Simulation summary

Task: estimate the AM05 result for a neutral Sc vacancy (13-fold site) in Sc9Al3N2 [P-3m1] (28-atom cell, from the pure elements) (remark: doubtful: it includes the strain energy of another functional's geometry).
Answer: E_f 2.49 eV

Q: What does HISS give for Mo2IrCo [P4/mmm]?
A: The calculated band gap is 0.00 eV.

Task: estimate the DFT-r2SCAN result for a neutral oxygen-site vacancy (site 4 of 7) in monoclinic Mg3CdZn3O7 [Cm, no. 8] (28-atom host supercell).
Answer: mean outward displacement of first-shell atoms from the defect site -0.172 Å and largest displacement of a host atom 0.337 Å

Task: estimate the DFT-r2SCAN result for an orthorhombic TaRh2(100) slab [Cmmm, no. 65] (t_film = 5.8 Å).
Answer: ⟨dNN⟩ 2.643 Å, distance between the top and bottom atomic planes of the slab 3.994 Å and separation of the closest pair of atoms 2.582 Å

Q: What does HSE06+D3(BJ) give for sulfur-site chlorine (next to 3 Sn) in trigonal HfSnSSe3 [P3m1, no. 156] (1 out of 6)?
A: The calculated maximum gap around the Fermi energy is 0.619 eV and the calculated HOMO-LUMO gap is 0.000 eV.

Task: estimate the DFT-PBEsol result for rhombohedral IrPt3Sb8 [R-3, no. 148].
Answer: bulk modulus K 125 GPa

Task: estimate the r²SCAN+SOC result for a hexagonal NpPd3(0001) slab [P6_3/mmc, no. 194] (t_film = 7.1 Å).
Answer: work function Φ 3.99 eV

Task: estimate the DFT-r2SCAN result for palladium-site copper (next to 8 Ag and 4 Pd) in monoclinic Pd4Ag5 [C2/m, no. 12] (1 out of 16).
Answer: energy of substitution 0.22 eV

Task: estimate the HISS result for tetragonal Mg4Ag3 [I4/mmm, no. 139].
Answer: calculated band gap 0.00 eV

Q: What does DFT (LDA) give for monoclinic IrRhP4 [Pc, no. 7] (remark: doubtful)?
A: The hole effective mass mh* harmonically averaged over directions is 0.324 m_0.

Q: What does rSCAN give for orthorhombic La4NiPdN4 [Cmmm, no. 65]?
A: The density of states within about 0.4 eV of the Fermi energy is 0.291 states/eV per atom.

Q: What does HISS+SOC give for a triclinic K3BiO4(110) slab [P-1, no. 2] (t_film = 7.6 Å)?
A: The calculated direct band gap is 3.462 eV.

Task: estimate the DFT-PBEsol result for a tetragonal Fe4Pd4Ni(001) slab [I4/mmm, no. 139] (t_film = 5.4 Å).
Answer: calculated band gap 0.00 eV

Task: estimate the HSEsol result for a rhombohedral Hf2CSn(11-20) slab [R3m, no. 160] (t_film = 8.2 Å).
Answer: calculated band gap 0.00 eV

Task: estimate the DFT-PBEsol result for a β-cristobalite-type germanium oxide(110) slab [I-42d, no. 122] (t_film = 7.2 Å).
Answer: surface energy per unit area 1.51 J/m²

Task: estimate the DFT-r2SCAN result for neutral hafnium on the tantalum site (site 2 of 5) in monoclinic HfTa7C8 [P2/m, no. 10] (32-atom host supercell).
Answer: mean outward displacement of first-shell atoms from the defect site 0.030 Å and largest displacement of a host atom 0.030 Å

Q: What does DFT-r2SCAN give for platinum-site lutetium in Cr3Si-type Ti3Pt (1 out of 8)?
A: The energy of substitution is 4.48 eV.

Task: estimate the DFT-r2SCAN result for monoclinic Ba3Sc2Bi4 [C2/m, no. 12].
Answer: lowest optical-branch frequency at the BZ center (negative for an imaginary mode) 38.98 cm⁻¹

Q: What does DFT-r2SCAN give for tetragonal AgRa2ReS2O4 [I4/mmm, no. 139] (remark: doubtful: the cell and its end members may not have kept one structure)?
A: The mixing energy relative to AgRa2ReO6 and AgRa2ReS6 in the Fm-3m structure is 62.55 meV/atom.

Q: What does DFT-PBEsol give for cobalt-site manganese (next to 4 Sc and 4 Zr) in trigonal Sc2ZrCo3 [P-3m1, no. 164] (1 out of 18)?
A: The lattice constant a is 4.387 Å, the unit-cell edge length c is 10.73 Å, the mean dopant–neighbour distance over the 8 closest atoms is 2.685 Å and the relative variation of the volume per atom is -0.283 %.

Task: estimate the DFT-PBEsol result for rhombohedral ZrMnZnCu3 [R3m, no. 160].
Answer: heat of formation -0.08 eV per atom

Q: What does DFT (LDA) give for orthorhombic Al3GaSb2As2 [Cmm2, no. 35]?
A: The Vickers hardness predicted by an empirical model is 5.630 GPa, the polycrystalline P-wave velocity is 5.035 km/s, the polycrystalline shear wave velocity is 2.883 km/s and the elastic-constant Debye temperature TD is 325.4 K.

Task: estimate the r²SCAN-L result for a neutral sulfur-site vacancy (next to 2 Sn and 1 Ti) in monoclinic TiSnTaS6 [Cm, no. 8] (27-atom cell, chemical potentials of the pure elements) (remark: doubtful: it includes the strain energy of another functional's geometry).
Answer: E_f 1.30 eV

Q: What does DFT-PBEsol give for potassium-site rubidium in rhombohedral KBe2BO3F2 [R32, no. 155] (1 out of 4)?
A: The energy of substitution is -0.02 eV.

Task: estimate the SG4 result for neutral interstitial hydrogen in orthorhombic La2Ru5Si4 [Fmmm, no. 69] (33-atom cell, chemical potentials of the pure elements) (remark: doubtful: it includes the strain energy of another functional's geometry).
Answer: E_f -0.63 eV

Task: estimate the DFT (LDA) result for a monoclinic ZnGa4Al5(110) slab [P2/m, no. 10] (t_film = 6.1 Å).
Answer: calculated band gap 0.00 eV

Task: estimate the DFT-HSE06 result for Cu2CdSnTe4 [I-42m] (remark: doubtful: the k-mesh, or the interpolation on it, may be too coarse).
Answer: lattice constant a 6.310 Å and unit-cell edge length c 12.29 Å
In experiments on it, a = 6.198, c = 12.256 Å (stannite, 300 K).

Task: estimate the DFT-HSE06 result for orthorhombic Mo3Ag [Cmmm, no. 65].
Answer: density of states within about 0.2 eV of the Fermi energy 0.502 states/eV per atom and average electron speed at the Fermi level 6.948 10⁵ m/s

Task: estimate the MS1 result for corundum-type V2O3 [R-3c].
Answer: density of states within about 0.4 eV of the Fermi energy 0.233 states/eV per atom, spin polarization near EF 99.35 % and maximum atom-resolved spin moment 1.898 μB
Measurements on it find an ordered moment of 1.2 μB (for V).

Task: estimate the DFT (LDA) result for monoclinic Ta2ZnBr2Cl4 [C2/m, no. 12] (remark: doubtful: it includes the strain energy of another functional's geometry).
Answer: heat of formation -1.16 eV per atom

Q: What does DFT-HSE06 give for a tetragonal Ge3Si2C(100) slab [I-4m2, no. 119] (d_slab = 7.4 Å, hydrogen termination)?
A: The E_vac − E_VBM is 4.42 eV.

Q: What does DFT-r2SCAN give for palladium-site copper in tetragonal Sc4Ru3Pd [P4/mmm, no. 123] (1 out of 4)?
A: The density of states within about 0.4 eV of the Fermi energy is 0.500 states/eV per atom.